Calculated properties

* Na₂GeS₃ (space group P2₁/c): the Bethe-Salpeter equation (on r2SCAN's bands) total oscillator strength density of the lowest-lying bright exciton 0.21 per nm³, lowest bright exciton oscillator strength for optimally polarised light 0.6 per nm³, Eb^BSE (lowest singlet exciton) 0.716 eV, energy spacing from the lowest singlet (S1) to the first bright excitonic state 26 meV, splitting between the lowest singlet and the first non-dark singlet 26 meV
* K₂Ge(OH)₆ (space group R3̄): the Bethe-Salpeter equation (on r2SCAN's bands) total oscillator strength density of the lowest-lying bright exciton 1.68 per nm³, singlet–triplet energy gap ΔEST 263.1 meV, lowest bright exciton oscillator strength for optimally polarised light 5.0 per nm³, Eb^BSE (lowest singlet exciton) 0.960 eV, first bright exciton energy above S1 131 meV, splitting between the lowest singlet and the first non-dark singlet 131 meV
* Li₃NH(NH₂) (space group Pm): the Bethe-Salpeter equation (on r2SCAN's bands) total oscillator strength density of the lowest-lying bright exciton 0.32 per nm³, singlet–triplet energy gap ΔEST 145.1 meV, Eb^BSE (lowest singlet exciton) 0.673 eV, first bright exciton energy above S1 0.000 meV
* CsHS (space group I4/m): the Bethe-Salpeter equation (on r2SCAN's bands) total oscillator strength density of the lowest-lying bright exciton 0.53 per nm³, lowest bright exciton oscillator strength for optimally polarised light 0.8 per nm³, Eb^BSE (lowest singlet exciton) 0.696 eV, first bright exciton energy above S1 138 meV
* RbNaSnO3 (space group C2/c): the Bethe-Salpeter equation (on r2SCAN's bands) total oscillator strength density of the lowest-lying bright exciton 0.45 per nm³, lowest bright exciton oscillator strength for optimally polarised light 1.3 per nm³, Eb^BSE (lowest singlet exciton) 0.708 eV, first bright exciton energy above S1 0.000 meV, splitting between the lowest singlet and the first non-dark singlet 0.000 meV
* Cs₃SiS₃ (space group C2/m): the Bethe-Salpeter equation (on r2SCAN's bands) total oscillator strength density of the lowest-lying bright exciton 0.37 per nm³, singlet–triplet energy gap ΔEST 180.1 meV, lowest bright exciton oscillator strength for optimally polarised light 1.1 per nm³, Eb^BSE (lowest singlet exciton) 0.644 eV, first bright exciton energy above S1 0.000 meV
* Ge₂ClF₃ (space group C222₁): the Bethe-Salpeter equation (on r2SCAN's bands) total oscillator strength density of the lowest-lying bright exciton 3.68 per nm³, singlet–triplet energy gap ΔEST 654.9 meV, Eb^BSE (lowest singlet exciton) 0.761 eV, first bright exciton energy above S1 0.000 meV
* BaHSBr (space group P6₃mc): the Bethe-Salpeter equation (on r2SCAN's bands) total oscillator strength density of the lowest-lying bright exciton 0.22 per nm³, singlet–triplet energy gap ΔEST 465.5 meV, lowest bright exciton oscillator strength for optimally polarised light 0.3 per nm³, Eb^BSE (lowest singlet exciton) 1.316 eV, first bright exciton energy above S1 683 meV
* RbAu(SeO4)2 (space group C2/m): the Bethe-Salpeter equation (on r2SCAN's bands) total oscillator strength density of the lowest-lying bright exciton 0.13 per nm³, singlet–triplet energy gap ΔEST 353.3 meV, lowest bright exciton oscillator strength for optimally polarised light 0.4 per nm³, Eb^BSE (lowest singlet exciton) 1.782 eV, first bright exciton energy above S1 1200 meV
* Rb₂CrO₄ (space group Pnma): the Bethe-Salpeter equation (on r2SCAN's bands) total oscillator strength density of the lowest-lying bright exciton 0.10 per nm³, singlet–triplet energy gap ΔEST 438.8 meV, lowest bright exciton oscillator strength for optimally polarised light 0.3 per nm³, Eb^BSE (lowest singlet exciton) 3.162 eV, first bright exciton energy above S1 468 meV, splitting between the lowest singlet and the first non-dark singlet 447 meV
* Sn3(PO4)F3 (space group R3): the Bethe-Salpeter equation (on r2SCAN's bands) total oscillator strength density of the lowest-lying bright exciton 6.01 per nm³, singlet–triplet energy gap ΔEST 848.8 meV, lowest bright exciton oscillator strength for optimally polarised light 9.0 per nm³, Eb^BSE (lowest singlet exciton) 0.841 eV, first bright exciton energy above S1 0.000 meV
* Hg₂BOF₃ (space group P2₁/m): the Bethe-Salpeter equation (on r2SCAN's bands) total oscillator strength density of the lowest-lying bright exciton 3.14 per nm³, singlet–triplet energy gap ΔEST 451.0 meV, lowest bright exciton oscillator strength for optimally polarised light 9.4 per nm³, Eb^BSE (lowest singlet exciton) 0.819 eV, first bright exciton energy above S1 0.000 meV, splitting between the lowest singlet and the first non-dark singlet 0.000 meV
* Li₂CeBr₆ (space group P3̄1m): the Bethe-Salpeter equation (on r2SCAN's bands) total oscillator strength density of the lowest-lying bright exciton 0.27 per nm³, singlet–triplet energy gap ΔEST 45.5 meV, lowest bright exciton oscillator strength for optimally polarised light 0.4 per nm³, Eb^BSE (lowest singlet exciton) 1.281 eV, first bright exciton energy above S1 256 meV
* Rb(AsF₃)(BF₄) (space group P1̄): the Bethe-Salpeter equation (on r2SCAN's bands) total oscillator strength density of the lowest-lying bright exciton 1.55 per nm³, singlet–triplet energy gap ΔEST 1826.2 meV, lowest bright exciton oscillator strength for optimally polarised light 4.7 per nm³, Eb^BSE (lowest singlet exciton) 2.643 eV, first bright exciton energy above S1 0.000 meV, splitting between the lowest singlet and the first non-dark singlet 0.000 meV
* VNICl₃ (space group P1̄): the Bethe-Salpeter equation (on r2SCAN's bands) total oscillator strength density of the lowest-lying bright exciton 0.25 per nm³, singlet–triplet energy gap ΔEST 240.6 meV, Eb^BSE (lowest singlet exciton) 1.122 eV, first bright exciton energy above S1 660 meV
* InAsO₄·H₂O (space group P1̄): the Bethe-Salpeter equation (on r2SCAN's bands) total oscillator strength density of the lowest-lying bright exciton 0.14 per nm³, lowest bright exciton oscillator strength for optimally polarised light 0.4 per nm³, Eb^BSE (lowest singlet exciton) 0.547 eV, first bright exciton energy above S1 0.000 meV
* CsInCl₄ (space group P4₂/nmc): the Bethe-Salpeter equation (on r2SCAN's bands) total oscillator strength density of the lowest-lying bright exciton 0.27 per nm³, singlet–triplet energy gap ΔEST 304.2 meV, lowest bright exciton oscillator strength for optimally polarised light 0.4 per nm³, Eb^BSE (lowest singlet exciton) 1.628 eV, first bright exciton energy above S1 50 meV